First-principles data

According to HSE06, interstitial H near the interface of nitrided SiO2 on 4H-SiC(11-20) (1.5 Å into the 4H-SiC from interface 2, bonded to 1 N at charge +1, bonded to 2 Si at charge -1) (remark: one site in one model; shallow levels aren't counted; its depth differs with its charge) has a stable charge with the Fermi level at the VBM of 4H-SiC of 1 e and a stable charge with the Fermi level at the CBM of 4H-SiC of -1 e.